{"formula": "V_Ga near the HfO2/GaN(0001) interface", "case": "interface 2: N-polar GaN(000-1) against HfO2, site 4.2 Å into GaN with 4 N neighbours", "xc": "r²SCAN", "remark": "one site in one model; a metastable level in HSE06; the defect moves or rebonds away from this site; includes a wider rearrangement of the stack; the same calculation in HSE06 missed its lab check", "trap energy ET − EV for the +3/+2 transition, with respect to the GaN valence band [eV]": 1.24, "trap energy ET − EV for the +3/0 transition, with respect to the GaN valence band [eV]": 0.68}
{"formula": "fluorinated anatase TiO2(101), with 5.2 terminal F and 5.2 bridging F per nm², after adsorbing 0.9 HF per nm²", "case": "removal of one surface atom as TiF4(g), in-plane supercell area: 1.16 nm2", "xc": "HSE06//r2SCAN+rVV10", "remark": "not checked against measurements; an upper bound", "energy of removal at the most favourable site found, using surface ligands where any are needed [eV]": 1.30}
{"formula": "Rh(C2H4)2Cp adsorbed on Rh(100)", "xc": "detailed balance with unit sticking on optB88-vdW//rev-vdW-DF2", "remark": "the same calculation in rev-vdW-DF2 missed its lab check on binding energies; an adsorbate's ring lies on the surface, and has nearly left its metal; some starts fell apart, so it may be short-lived", "common logarithm of the desorption rate coefficient k_des in s⁻¹ at 200 °C": -17.3, "common logarithm of the desorption rate coefficient k_des in s⁻¹ at 300 °C": -11.2, "common logarithm of the desorption rate coefficient k_des in s⁻¹ at 400 °C": -6.9}
{"formula": "α-cristobalite SiO2(101) at a coverage of 4.9 NH2 nm⁻²", "case": "band of the N-H stretch of weakly hydrogen-bonded NH2 bonded to Hf and Si (one mode per cell) at the reacting site after the step N-H* + HfCl4 → N-HfCl3* + HCl, slab model with a cell area of 1.6 nm²", "xc": "PBEsol", "remark": "one of several forms of this termination; the product may have lower forms", "mean length of the bonds involved in the stretch [Å]": 1.036}
{"formula": "interstitial hydrogen near the interface between amorphous HfO2 and the underlying amorphous In2O3", "case": "d = 2.1 Å from interface 1 into a-HfO2, bonding: 1 O (q = +1), 2 Hf + 1 In (q = -1)", "xc": "HISS", "remark": "one site in one model; one charge is only metastable; not converged with the cell's size; its depth differs with its charge; the same calculation in HSE06 missed its lab check", "(+1/-1) charge transition level above the VBM of amorphous In2O3 [eV]": 4.21}
{"formula": "monoclinic hafnium dioxide", "sg": "#14", "case": "C–vacancy complex (C_O–V_O), 4-fold Hf-coordinated O site (mean distance 2.20 Å) and 3-fold Hf-coordinated O site (mean distance 2.08 Å), total magnetic moment 1 μB for q = +1 and 0 μB for q = 0", "xc": "HSE06", "remark": "one charge is never the lowest (negative U); such values missed their lab check", "Franck–Condon shift dFC in charge state +1, from the geometry of charge state 0 [eV]": 1.00, "S (q = +1, from the q = 0 geometry)": 32, "effective phonon energy at charge +1, +1/0 configuration coordinate [meV]": 25, "Franck–Condon shift dFC in charge state 0, from the geometry of charge state +1 [eV]": 1.06, "S (q = 0, from the q = +1 geometry)": 32, "effective phonon energy at charge 0, +1/0 configuration coordinate [meV]": 27}
{"formula": "amorphous InGaZnO_x (In/Ga/Zn molar ratio 5/1/6)", "case": "O atom (bonded to 1 In and 3 Zn; 3.82 Å from the defect) at interstitial H (charge +1; as a hydroxyl; nearest metals Zn at 2.4 Å, In at 2.5 Å, In at 2.6 Å, In at 2.7 Å and In at 3.0 Å)", "xc": "r²SCAN", "remark": "such values missed their lab check; a learned potential made the glass; the structure isn't a minimum in HSE06", "¹⁷O QCC (C_Q) [MHz]": 2.45, "quadrupolar asymmetry": 0.48}
{"formula": "cleavage of the Hf–O bond of the hafnium silicate cluster model Hf(OSiH3)2(OH)-OSiH3 by HF2⁻ in water", "case": "pathway with the entering group first bound to the metal, at 1 M etchant with 3 more explicit waters", "xc": "ωB97M-V/SMD//B3LYP-D4", "remark": "this method missed its lab check; includes the metal's uptake of water; the metal may hold too few waters; forms with a further bridge, which can be much lower, were left out", "ΔG(separated reactants → Int3, 25 °C) with the bond unbroken and a new metal-bound group other than H₂O [kJ mol⁻¹]": -90.8, "Gibbs free energy of the fourth transition state (Hf-O bond cleavage) relative to the separated reactants at 25 °C [kJ mol⁻¹]": -50.2, "relative Gibbs energy of the post-reaction complex (25 °C, separated reactants as zero) [kJ mol⁻¹]": -94.4}
{"formula": "amorphous InGaZnO_x (In/Ga/Zn molar ratio 1/3/6)", "case": "O atom (bonded to 1 In, 1 Ga and 1 Zn; 2.86 Å from the defect) at an O vacancy holding one H (charge -1; as H on metal; the missing O was bonded to 4 Zn; nearest metals Zn at 1.6 Å, Zn at 1.8 Å, Zn at 1.8 Å, Zn at 2.3 Å and Zn at 3.1 Å)", "xc": "HSE06 on r2SCAN geometries", "remark": "such values missed their lab check; a learned potential made the glass; metals trap two of the electrons, and in HSE06 such forms are almost never as stable as charge +1", "¹⁷O QCC (C_Q) [MHz]": 5.79}
{"formula": "otherwise clean Si(001)-2×1 with rebonded SB steps", "case": "reaction CH3* + H* → CH4(g) (recombinative desorption) at the two atoms of the upper terrace's last dimer (Si-CH3 and Si-H), 4.73 nm² cell", "xc": "HSE06-D3(BJ)//r2SCAN+rVV10", "remark": "r2SCAN+rVV10 missed its lab check on barriers; the steps were kept buckled, though a level form with spins is lower in some methods", "activation energy Ea [eV]": 2.83, "reverse barrier from the adsorbed products [eV]": 1.18}
{"formula": "reaction Mo(C6H6)2* → Mo(cyclo[CCHCHCHCHCH])(C6H6)* + H* on Si-terminated tetragonal MoSi2(112) precovered with 4.8 I per nm²", "case": "periodic surface cell of 1.65 square nanometres", "xc": "harmonic transition-state theory on r2SCAN+rVV10//rev-vdW-DF2", "remark": "the same calculation in rev-vdW-DF2 missed its lab check on clean surfaces' barriers; the surface itself rearranges; the layer rearranges into a higher form than its reference, and a lower one may exist; any barrier to entering the layer is left out; only an estimate, as no saddle converged; may be too fast, as any rise to the separated fragments isn't counted", "log10 of the reactive sticking coefficient at 300 °C, neglecting site blocking by the layer": -2.3}
{"formula": "vapor-phase conversion of Pt(CH2CHCH2)2 into PtH(CH2CHCH2)2(SiCl3) via SiHCl3 oxidative addition", "xc": "r2SCAN-D4//ωB97X-D3(BJ)", "remark": "the same calculation in ωB97M-V missed its lab check on transition metals' reaction enthalpies", "ΔrH(298 K) [kJ mol⁻¹]": -53.2}
{"formula": "interstitial H in non-crystalline In-Hf oxide of metal ratio In:Hf = 5:1", "xc": "r²SCAN", "remark": "a learned potential made the glass; the activation energy is too high, to judge by measurements on In-Ga-Zn oxides", "spread (σ) between samples of the long-range migration energy barrier from the most stable site, charge +1 [eV]": 0.16}
{"formula": "adsorbate-free Cu2O(111)", "case": "reaction Cu* + BBr3(g) → [1 B in Cu's place, with 2 Br adsorbed]* + CuBr(g) at a top Cu atom (originally bonded to 1 O), in-plane supercell area: 1.24 nm2", "xc": "r2SCAN+rVV10", "remark": "not checked against measurements; another spin state is close in energy; its electronic state is in doubt", "reaction energy for the conversion step [eV]": -2.77}
{"formula": "otherwise H-passivated 3C-SiC(001)-2×1", "case": "reaction SiH2Cl2(g) → SiHCl2* + H* (dissociative adsorption) at the two atoms of one dimer (bare Si and bare Si), 1.52 nm² simulation cell", "xc": "rev-vdW-DF2//r2SCAN+rVV10", "remark": "not checked against measurements", "adsorption energy prior to reaction, negative for binding [eV]": -0.46, "energy change on going from the separated reactants to the product [eV]": -2.86}
{"formula": "initially bare Ag(111), after adsorbing 3.5 N per nm²", "case": "0.86 nm² cell", "xc": "rev-vdW-DF2//r2SCAN+rVV10", "remark": "a rebuilt layer, which a real surface needn't reach; r2SCAN+rVV10 missed its lab check on level shifts", "WF [eV]": 5.13, "ΔΦ relative to the unmodified surface [eV]": 0.39}